Computed values

Compound & System & Functional & Remark & Result \\
\hline
H2O adsorbed on Si-terminated PtSi(011) (axes b < a < c) precovered with 15.8 Si per nm² & 1.58 nm² of surface per periodic cell & rev-vdW-DF2 & the surface itself rearranges; the search may have missed a lower arrangement of the layer & q_ads (Bader) -0.06 e; ΔWF on adsorption -0.33 eV; harmonic ν_max of the adsorbate 3586 cm^-1 \\
(Li, Ta)-codoped w-GaN with Li on 16.7% and Ta on 16.7% of cation sites & zero stress, one Ga32Li8Ta8N48 special quasirandom structure (SQS) & DFT-PBEsol & not checked against measurements; the gap is narrow, which makes responses unsure & longitudinal sound velocity v33^D 5.29 km/s \\
amorphous HfO2 on monolayer WSe2 & W atom (bonded to 5 Se at 2.47 to 2.52 Å; 2.9 Å from the defect's centre; 3.0 Å into the monolayer WSe2 from the other interface) at a Se vacancy with added 2 F (charge -1; spin moment 1 μB; 1.3 Å into the monolayer WSe2 from the interface) in a stack & PBEsol ΔSCF on HSE06+D3(BJ) geometries & atoms' shifts narrowly missed their lab check; one small model of the interface & W 4f ΔBE, initial-state part (with defect minus without, same atom) -0.47 eV; W 4f ΔBE, final-state part (with defect minus without, same atom) 0.02 eV \\
acetic acid adsorbed on amorphous Si3N4 with 4.3 F and 4.3 NH per nm² & coverage 0.86 per nm², intact & r2SCAN+rVV10 & not checked against measurements; one small patch, and a learned potential made the glass; the surface is metastable, as it has a lower form; at best metastable, as a reacted form is lower in r2SCAN+rVV10 & adsorption energy, negative when adsorption is favourable -0.80 eV \\
amorphous indium gallium zinc oxide with an atomic ratio of In:Ga:Zn = 1:1:2 & O atom (bonded to 1 In, 1 Ga and 2 Zn; to 1 In, 1 Ga and 1 Zn without the defect; 2.96 Å from the defect) at an O vacancy holding two H (charge +2; as one H on metal and a hydroxyl; the missing O was bonded to 1 Ga and 2 Zn; nearest metals Ga at 1.9 Å, Zn at 2.0 Å, Zn at 2.5 Å, Ga at 3.3 Å and Zn at 3.4 Å) & DFT-r2SCAN & such values missed their lab check; a learned potential made the glass & electric quadrupole coupling constant C_Q of the O-17 nucleus 4.09 MHz; EFG tensor asymmetry 0.43 \\
Si on Ga's site with added H near the interface of Al2O3 on Al0.25Ga0.75N(0001) & at a depth of 3.4 Å in Al0.25Ga0.75N, measured from interface 1 between its Ga face (0001) and Al2O3 & DFT-HSE06 & one site in one model; not checked against measurements & BE w.r.t. free H atom (positive = bound, EF at Al0.25Ga0.75N CB edge) 1.46 eV \\
GaS monolayer, free-standing, with one top-side S point vacancy and one Re atom & - & rev-vdW-DF2 on r2SCAN+rVV10 geometries & not checked against measurements; the top is a crossing of two electronic states; a trap on the path costs more to leave; from below, a trap on the path costs more to leave; the highest hop lies on one face, not in the crossing; leaving the opening costs more & penetration barrier from above, relative to the landing site 3.08 eV; ΔE‡ for upward passage through the sheet, relative to the landing site on the lower face 0.23 eV \\
Al_1 on clean RuAl(110) & before reaction with the surface & DFT-PBEsol & the same calculation in r2SCAN+rVV10 missed its lab check & adatom adsorption energy vs. free atom, sign chosen so that positive means bound 4.59 eV \\